We ran N12 on tetragonal Ag7Cu4PdTa4 [I4mm] and found that its mean density of states in a window of roughly ±0.4 eV centred on EF is 0.522 states/eV per atom. When Pt3Si [Pnma] is calculated with MS-B86bl, the mean density of states in a window of roughly ±0.4 eV centred on EF is 0.327 states/eV per atom. We ran DFT-PBEsol on a neutral Zn-on-Cu antisite in BaCuZnAl [R3m] (32-atom cell) and found that its mean density of states in a window of roughly ±0.4 eV centred on EF is 0.571 states/eV per atom. When Ba2Pt2Ga3Pb [P1] is calculated with N12, the mean density of states in a window of roughly ±0.4 eV centred on EF is 0.539 states/eV per atom.